Calculated properties

compound & symmetry & system & theory & remark & result \\
\hline
a-InGaZnO$_4$ (low density, 5.53 g/cc) & - & O atom (bonded to 3 In; 3.28 Å from the defect) at interstitial H (charge +1; as a hydroxyl; nearest metals Zn at 2.5 Å, Zn at 2.5 Å, In at 2.8 Å, Zn at 3.4 Å and In at 3.5 Å) & r2SCAN meta-GGA & such values missed their lab check; a learned potential made the glass & ¹⁷O quadrupole coupling C_Q (eQV_zz/h) 3.68 MHz; quadrupolar asymmetry parameter η$_Q$ 0.67 \\
bare TiN(100) & - & reaction CF3C2H4SH → C3H4F3S* + H* (by C-H scission, with the H going to the surface's N), 1.16 nm² cell, gas at 10 Pa & transition-state theory on r2SCAN+rVV10 & this method missed its lab check on sticking probabilities; with estimated vibrations & log10(A / s⁻¹) for the reaction from the adsorbed state at 250 °C 13.2; base-10 logarithm of the unimolecular rate constant from the adsorbed state in s⁻¹ at 250 °C 5.8 \\
amorphous SiO2 with 4.1 F per nm² & - & reaction F* + HfCp(NMe2)3 → NMe2* + Hf(C5H5)F(NMe2)2 (HfCp(NMe2)3 = (cyclopentadienyl)tris(dimethylamido)hafnium), 1.45 nm² cell, gas at 10 Pa & transition-state theory on ωB97M-V//r2SCAN+rVV10 & r2SCAN+rVV10 missed its lab check on sticking probabilities; a higher saddle may lie on the way; a lower path may exist; one patch of a glass that a learned potential made; the slab has a lower form & common logarithm of the rate coefficient for the reverse process (per second) at 250 °C 7.1; log10 of the fraction of impinging molecules that react at 250 °C -0.2 \\
the reaction MoI3* → MoI2* + I* on Si-terminated tetragonal MoSi2(112) & - & - & r2SCAN+rVV10//rev-vdW-DF2 & this method puts whole depositions too far uphill & reaction energy for separately adsorbed reactants and products -0.33 eV \\
interstitial S at the asymmetric 52.2° grain boundary (3 -4 0)/(2 -11 10) (Σ75) in bcc Mo & - & site ranked 13 of 93 from the most stable by a learned potential, 0.67 solute atoms per nm² & DFT (PBEsol) & not checked against measurements & impurity segregation energy from the most stable site in the molybdenum bulk (negative if the impurity is bound) -1.75 eV \\
gas-phase dissociative electron attachment e⁻ + InMe2(NMe2) → InMe(NMe2)⁻ + CH3 & - & - & PBE0-D3(BJ)//ωB97X-D3(BJ) & not checked against measurements & thermochemical threshold at 0 K 1.10 eV \\
gas-phase reaction WBr5 + NH3 → WBr4(NH2) + HBr & - & - & transition-state theory on ωB97M(2)//PBE0-D3(BJ) & not checked against measurements; spin-orbit coupling is treated only roughly; the barrier from the reactants' complex may be much higher & log10 of the rate per molecule in s⁻¹ at a co-reactant partial pressure of 100 Pa and 200 °C -1.3; log10 of the rate per molecule in s⁻¹ at a co-reactant partial pressure of 100 Pa and 300 °C -0.6; log10 of the rate per molecule in s⁻¹ at a co-reactant partial pressure of 100 Pa and 400 °C -0.2 \\
neutral C atom interacting with a neutral Ag atom in vacuum & - & lowest-lying state found, rV(r)/(Z_1Z_2) in atomic units & scalar-relativistic r2SCAN & not checked against measurements & screening function at an interatomic distance of 1 Å 0.00921; screening function at an interatomic distance of 1.1 Å 0.00604; screening function at an interatomic distance of 1.2 Å 0.00382; screening function at an interatomic distance of 1.3 Å 0.00225; screening function at an interatomic distance of 1.4 Å 0.00114; screening function at an interatomic distance of 1.5 Å 0.000361 \\
cyclo[CH(SiH)CHCHCHCH]* → cyclo[CH(Si)CHCHCHCH]* + H* on Si-terminated PtSi(011) (b < a < c) & - & - & RPBE//rev-vdW-DF2 & not checked against measurements & reaction energy for separately adsorbed reactants and products -0.36 eV \\
the gas-phase dissociation SnFCl2 → SnCl2 + F & - & - & ωB97M-V//ωB97X-D3(BJ) & not checked against measurements & bond dissociation energy (BDE) at 0 K 2.88 eV \\
non-crystalline Ta$_2$O$_5$ carrying 4.7 OH per nm² of surface & - & C atom (in C6H18N3Ti; bonded to 3 H and N; one of 6 alike) of the adsorbed product of the step O-H* + Ti(NMe2)4 → O-Ti(NMe2)3* + HNMe2, at a coverage of 0.79/nm² & PBEsol ΔSCF on r2SCAN+rVV10 geometries & its lab check passed, but had no case like this; one small patch, and a learned potential made the glass; the surface is metastable, as it has a lower form; the product may have lower forms & C 1s binding energy (referenced to the vacuum level of the adsorbate-free surface, calibrated to one measured line) 290.00 eV \\
the gas-phase reaction Re(SiH3)(CO)5 → Re(CO)5 + SiH3 & - & - & ωB97M-V//PBE0-D3(BJ) & not checked against measurements & bond dissociation enthalpy (BDE) at 298 K 296.7 kJ/mol; Gibbs free energy of reaction at 298 K and 1 bar 247 kJ/mol; Gibbs free energy of reaction at 500 K and 1 bar 212 kJ/mol; Gibbs free energy of reaction at 700 K and 1 bar 177 kJ/mol \\
amorphous In-Ga-Zn oxide (In:Ga:Zn = 1:3:2) & - & O atom (neighbours Ga at 1.83 Å (which has 4 O), Ga at 1.88 Å (3 O), Ga at 1.90 Å (4 O); 3.08 Å from the defect) at an O vacancy holding one H (charge 0; as H on metal; the missing O was bonded to 3 Ga; nearest metals Ga at 1.9 Å, Ga at 1.9 Å, Ga at 2.0 Å, Ga at 3.3 Å and Ga at 3.3 Å) & LAK on r2SCAN geometries & a learned potential made the glass; it may ionize in a larger cell; this form is never the stable one in HSE06 & spin-up minus spin-down s-electron count in the atomic PAW sphere 0.009 electrons; atomic p spin population (PAW sphere) 0.040 electrons \\
Si/Sn co-substituted HfO$_2$ (monoclinic, P21/c) with cation fractions of 3.12% and 3.12%, respectively & - & fully relaxed, single Hf$_{30}$SiSnO$_{64}$ SQS & r2SCAN+rVV10 & - & mean Z* of Si 4.32 e; mean Z* of Hf 5.11 e; mean Z* of Sn 4.49 e; mean Z* of O -2.53 e \\
diamond cubic silicon & Fd$\bar{3}$m & vacancy adjacent to a F interstitial, total spin moment of 0 μB in the +1 charge state and 1 μB in the 0 charge state & HISS & such values missed their lab check & vertical photoluminescence energy for electron capture at charge +1 0.82 eV; vertical defect-to-conduction-band transition energy, initial charge 0 1.15 eV; vertical optical emission energy, defect to valence band, charge 0 before capture 0.28 eV; vertical photoionization energy for hole emission from charge state +1 0.60 eV \\
aqueous Si–N bond cleavage by HF and H$_3$O⁺ at a SiH-NH corner site of the Si$_4$(NH)$_6$ cage model of silicon nitride (other corners H-terminated) & - & 3 additional explicit water molecules, 1 M preassociated etchant, direct pathway without an adduct, not the lowest pathway found & ωB97M-V/SMD//B3LYP-D4 & this method missed its lab check; ωB97M-V's Si-N barriers are far below those from measured etch rates & Gibbs energy of activation at 25 °C taken as the largest increase from the reactants or any preceding minimum 0.0 kJ/mol \\
free-standing (211) slab of antipolar orthorhombic (Pbca) HfO$_2$ with 5 cation layers & - & Miller indices based on a 10.0 × 5.2 × 5.0 Å unit cell, relaxed in-plane lattice constants, areas taken before relaxation, unpassivated & r2SCAN+rVV10 & not checked against measurements & cation layer 1 effective coordination number (layers numbered from the surface, mean of top and bottom) 5.8; cation layer 2 effective coordination number (layers numbered from the surface, mean of top and bottom) 6.9; cation layer 3 effective coordination number (layers numbered from the surface, mean of top and bottom) 6.8 \\
Lu-doped wurtzite AlN with Lu on 8.33% of cation sites & - & no applied stress, one quasirandom Al$_{44}$Lu$_4$N$_{48}$ supercell, lowest-energy route found for polarity inversion of 48 f.u., path unconstrained & r2SCAN meta-GGA & not checked against measurements & ferroelectric switching barrier 74.0 meV per formula unit \\
oxidation of the Ge–Ge bond in the germanium cluster model Ge(GeH$_3$)$_2$(OH)–GeH$_3$ by peracetic acid in aqueous solution & - & extra explicit H2O: 3, etchant: 1 mol/L, mechanism: one-step oxidation & B3LYP-D4/C-PCM & this method missed its lab check; B3LYP-D4 and ωB97M-V disagree, so the saddle may be misplaced; ωB97M-V's barriers for Ge and SiGe are far above those from measured etch rates & Gibbs free energy increase at 25 °C between the two points that define the ωB97M-V barrier 98.3 kJ/mol \\
PtNbSi & Pnma & relaxed using the r2SCAN functional, b the shortest axis and c the longest & r2SCAN + Boltzmann transport with a constant mean free path & not checked against measurements & transverse orbital magnetoresistance ratio averaged over three axes for field times mean free path of 100 T nm 2.7 %; transverse orbital magnetoresistance ratio averaged over three axes for field times mean free path of 1000 T nm 75 %; orbital contribution to the longitudinal magnetoresistance at Bλ = 100 T nm, averaged over x, y and z 1.8 %; orbital contribution to the longitudinal magnetoresistance at Bλ = 1000 T nm, averaged over x, y and z 34 % \\
ZrO$_2$ (polar orthorhombic Pca2₁) doped with Ba on 3.12% of the cation sublattice and charge-balanced by vacancies on 1.56% of O sites & - & biaxially strained (+1%) (111) film, single Zr$_{31}$BaO$_{63}$ SQS, coherent polarization reversal through the tetragonal structure & HSE06 on r2SCAN+rVV10 geometries & not checked against measurements; the reversed state isn't stable & barrier toward the tetragonal phase 29.6 meV per formula unit \\
aluminum–ligand bond scission Al(CH3CH(CH2)CH3)Cl2* → AlCl2* + CH3CH(CH2)CH3* on Al/Sc-terminated Al3Sc(111) & - & - & harmonic transition-state theory on optB88-vdW//rev-vdW-DF2 & the same calculation in rev-vdW-DF2 missed its lab check on barriers & log10 of the forward rate constant in s⁻¹ at 200 °C 3.3; log10 of the forward rate constant in s⁻¹ at 300 °C 4.9; log10 of the forward rate constant in s⁻¹ at 400 °C 6.1; log10 of the backward rate constant in site⁻¹ s⁻¹ at 300 °C and unit coverages 7.6; log10 of the reaction probability per gas-surface collision at 300 °C 0.0 \\
gas-phase silylation Ni(CH2CHCH2)Cp + SiH4 → Ni(SiH3)Cp + CH3CHCH2 & - & - & ωB97X-D3(BJ) & - & length of the new nickel–silicon bond in the first reaction product 2.32 angstrom; first-product Mayer bond order for the newly created Ni–Si bond 0.95; q_Ni (Hirshfeld, product 1) 0.20 e; new H–C bond length in the second product 1.10 angstrom; Mayer's bond order for the new hydrogen-carbon bond in the second-listed product 0.96 \\
N_O in amorphous In-Ga-Zn-O (In:Ga:Zn = 2:2:1) & - & in the 0 charge state, where nitrogen bonds to indium atoms at 2.10, 2.15 and 2.19 Å & r2SCAN meta-GGA & a learned potential made the glass & Bader charge on that N atom -1.13 e \\